Simulation summary

At the r2SCAN+rVV10 level, Pm-3m Cu3Au(110) on P-4m2 HgCdTe2(112) [zincblende (110)] (remark: this method failed a lab check: work of separation) shows a work of separation of 1.42 J/m².
At the r2SCAN+rVV10 level, Zr(0001) on LaOCl(001) (matlockite structure) (remark: this method failed a lab check: a work of adhesion's change between two substrates) shows a work of separation of 0.90 J/m², a work of adhesion (at most twice the metal's surface energy) of 0.90 J/m² and a contact angle of 123 degrees.
At the r2SCAN+rVV10 level, P213 CoSi(111) on P63/mmc MoTe2(0001) (remark: this method failed a lab check: work of separation) shows a work of separation of 1.89 J/m².
According to r2SCAN+rVV10, Sn-terminated 211 MAX-type Ti₂SnC(0001) covered by NiAl(110) has a work of separation of 2.00 J/m², a work of adhesion (at most twice the metal's surface energy) of 2.00 J/m², a contact angle of 90 degrees and a spacing of 2.43 Å.
According to r2SCAN+rVV10, a tetragonal AlInAs₂(112) [zincblende (110)]/tetragonal AgInS₂(110) junction, lattice match 3 has a work of separation of 1.39 J/m², a shortest distance across of 2.27 Å and an interface dipole of -0.27 eV.
According to r2SCAN+rVV10, AgMg(110) on Mo-ended Mo3Si(001) (A15 structure) has a work of separation of 2.58 J/m², a work of adhesion (at most twice the metal's surface energy) of 2.18 J/m², a contact angle of 0 degrees and a spacing of 1.43 Å.
According to r2SCAN+rVV10, a cubic Cu₃Au(110)/antiperovskite K₃AuO(110) junction (remark: this method failed a lab check: work of separation) has a work of separation of 1.39 J/m².
At the r2SCAN+rVV10 level, Al-terminated γ-LiAlO2-type LiAlO₂(101) covered by Ni(001) (remark: this method failed a lab check: a work of adhesion's change between two substrates) shows a work of separation of 1.75 J/m², a work of adhesion (at most twice the metal's surface energy) of 1.75 J/m² and a contact angle of 113 degrees.